Compound & System & Theory & Work function [eV] \\
\hline
SrPd5Bi2 & (001) surface slab, approximately 12 Å thick, indexed in the unit cell of the ordered structure & SCAN+rVV10 & 4.49 \\